First-principles data

Calculations on a dilute solid solution of copper in TiN (titanium nitride) with r²SCAN yield an E$_{sol}$(Cu_Ti) of 1.72 eV, a heat of solution of copper on the titanium sublattice at the solubility limit of 1.72 eV, a volume change per Cu atom substituting for Ti of 0.4 Å3 and a Cu–vacancy binding energy for Cu on the Ti site of -0.01 eV.